Computed values

Crystal & System & Theory & Remark & Zn 1s XPS binding energy shift (initial-state approximation) referenced to the mean of all Zn sites in the defect-free film [eV] & Initial-state chemical shift of the Zn 1s XPS binding energy from the same atom's defect-free value [eV] \\
\hline
amorphous InGaZnO$_{4}$ with a low mass density of 5.24 g cm⁻³ & Zn atom (bonded to 4 O; to 5 O without the defect; 2.42 Å from the defect) at an O vacancy holding two H (charge 0; as two H on metals; the missing O was bonded to 2 In and 2 Zn; nearest metals Zn at 2.1 Å, In at 2.2 Å, Zn at 2.6 Å, In at 3.2 Å and Ga at 3.4 Å) & r²SCAN & not checked against measurements; a learned potential made the glass; includes a lasting rearrangement of the glass; with the core hole its sign may differ & 0.33 & 0.29 \\
In-Ga-Zn oxide (amorphous, 2:1:1 metal atomic ratio) & Zn atom (with a share of the trapped electrons; neighbours O at 1.88, 2.04 and 2.25 Å; nearest metal In at 2.86 Å; 1.59 Å from the defect) at an O vacancy (charge 0; the missing O was bonded to 2 In and 2 Zn; nearest metals Zn at 1.6 Å, In at 1.9 Å, In at 2.2 Å, Zn at 2.4 Å and In at 3.5 Å) & r²SCAN & not checked against measurements; a learned potential made the glass; with the core hole its sign may differ & 1.15 & 1.25 \\
amorphous In-Zn oxide (In:Zn = 1:1) & Zn atom (bonded to 4 O; 3.99 Å from the defect) at interstitial H (charge -1; as a hydroxyl; nearest metals Zn at 2.4 Å, Zn at 2.6 Å, Zn at 2.7 Å, Zn at 2.7 Å and Zn at 2.9 Å) & r²SCAN & not checked against measurements; a learned potential made the glass; it may ionize in a larger cell; metals trap two of the electrons, and in HSE06 such forms are almost never as stable as charge +1; includes a lasting rearrangement of the glass; without the cell's charged background, about 0.2 eV higher per unit of positive charge; with the core hole its sign may differ & -0.14 & -0.07 \\
In-Ga-Zn oxide (amorphous, 1:1:2 metal atomic ratio) & Zn atom (bonded to 4 O; 3.39 Å from the defect) at an O vacancy holding one H (charge +1; as H on metal; the missing O was bonded to 1 In, 1 Ga and 2 Zn; nearest metals Zn at 1.6 Å, In at 2.0 Å, Ga at 2.5 Å, Zn at 3.1 Å and Zn at 3.3 Å) & r²SCAN & not checked against measurements; a learned potential made the glass; includes a lasting rearrangement of the glass; without the cell's charged background, about 0.2 eV higher per unit of positive charge; with the core hole its sign may differ & 0.38 & 0.22 \\